[r2SCAN] Sc3ZnGa2 (P4/mmm): phonon resistivity ρ_ph perpendicular to c at T = 300 K = 20.46 μΩ cm, ρ_c (phonon-limited, 300 K) = 37.38 μΩ cm, electron-phonon coupling parameter = 0.176, electronic mean free path ℓ at 300 K = 9.220 nm
[r2SCAN] tetragonal HfZr4Ga (P4/mmm, no. 123): phonon resistivity ρ_ph perpendicular to c at T = 300 K = 45.63 μΩ cm, ρ_c (phonon-limited, 300 K) = 112.1 μΩ cm, electron-phonon coupling parameter = 0.843, electronic mean free path ℓ at 300 K = 2.404 nm
[r2SCAN] rhombohedral Hf2RhAl3 (R-3m, no. 166): phonon resistivity ρ_ph perpendicular to c at T = 300 K = 33.19 μΩ cm, ρ_c (phonon-limited, 300 K) = 19.39 μΩ cm, electron-phonon coupling parameter = 0.370, electronic mean free path ℓ at 300 K = 5.753 nm
[r2SCAN] tetragonal CdNi2Ga (P4/mmm, no. 123): phonon resistivity ρ_ph perpendicular to c at T = 300 K = 8.954 μΩ cm, ρ_c (phonon-limited, 300 K) = 8.029 μΩ cm, electron-phonon coupling parameter = 0.287, electronic mean free path ℓ at 300 K = 11.51 nm